Computed values

crystal, system, theory, remark, activation energy Ea (reference: reactants adsorbed separately) [eV]
the reaction CCCH2O* + O* → CCCHO* + OH* on Cu(111), -, rev-vdW-DF2, this method missed its lab check, 0.77
c-[CCH2CH2CHCHCH2CH2CH]* + O* → c-[CCCH2CH2CHCHCH2CH2]* + OH* on Ru(0001), -, rev-vdW-DF2, this method missed its lab check, 1.12
reaction CH3CH* + O* → CH2CH* + OH* on the Mo(321) surface, -, rev-vdW-DF2, this method missed its lab check, 1.03
reaction HCl* + O* → OH* + Cl* on Al-terminated γ-TiAl(110), -, optB88-vdW//rev-vdW-DF2, the same calculation in rev-vdW-DF2 missed its lab check, 0.09
surface reaction TiBr4* + AlH2* ⟶ AlH2Br* + TiBr3* on the Al-terminated Al3Ti(110) slab, -, RPBE//rev-vdW-DF2, the program warned about an electronic state, 0.21
reaction RhCp(CO)2* + H* → Rh(CO)2* + CpH* on Rh(111) precovered with 5.1 H per nm², 1.57 nm² of surface per periodic cell, RPBE//rev-vdW-DF2, "only an estimate, as no saddle converged", 2.44
Langmuir-Hinshelwood step hfac* + N2H4* → Hhfac* + NH2NH* on Ir(211), "Hhfac: hexafluoroacetylacetone (enol), hfac: hexafluoroacetylacetonate", optB88-vdW//rev-vdW-DF2, the same calculation in rev-vdW-DF2 missed its lab check, 0.52
surface reaction AlH(CH3)2* + TaF5* ⟶ AlH(CH3)2F* + TaF4* on the Al-terminated Al3Ta(110) slab, -, rev-vdW-DF2, this method missed its lab check, 0.65
reaction CH3CHC* + O* → CH2CHC* + OH* on the Co(0001) surface, -, r²SCAN+rVV10//rev-vdW-DF2, the same calculation in rev-vdW-DF2 missed its lab check, 1.02
the reaction WCl5* + Zn* → WCl4* + ZnCl* on W(110), -, r²SCAN+rVV10//rev-vdW-DF2, "the same calculation in rev-vdW-DF2 missed its lab check; only an estimate, as no saddle converged", 0.10
reaction CH3N(CH3)CH2CN(CH3)CH3* + O* → CH3N(CH2)CH2CN(CH3)CH3* + OH* on the Ni(111) surface, -, optB88-vdW//rev-vdW-DF2, "the same calculation in rev-vdW-DF2 missed its lab check; close to its periodic image, so may depend on the cell's size", 1.46
reaction of adsorbed NH with adsorbed O to give adsorbed OH and adsorbed N on the Si-terminated (110) surface of Mo5Si3, -, r²SCAN+rVV10//rev-vdW-DF2, the same calculation in rev-vdW-DF2 missed its lab check, 2.05
reaction Ta(CH3O)* + H* → Ta* + CH3OH* on N-terminated ε-TaN(10-11), -, r²SCAN+rVV10//rev-vdW-DF2, "the same calculation in rev-vdW-DF2 missed its lab check; only an estimate, as no saddle converged", 3.31
reaction Ti(N(CH3)2)* + H* → Ti* + HN(CH3)2* on Si/Ti-terminated C54-TiSi2(131) (axes a < b < c), -, optB88-vdW//rev-vdW-DF2, the same calculation in rev-vdW-DF2 missed its lab check, 1.35
*Al(CH3)2 + *CuCl → *Al(CH3)2Cl + *Cu on Al-terminated θ-phase CuAl2(001), -, rev-vdW-DF2, "this method missed its lab check; the saddle is only one stage's, and another may be higher; a lower minimum lies just before the saddle; DFT didn't follow the whole path", 0.04
step MoCl2* + H* → MoCl* + HCl* on Mo3Si(110) with Si termination, -, r²SCAN+rVV10//rev-vdW-DF2, the same calculation in rev-vdW-DF2 missed its lab check, 1.18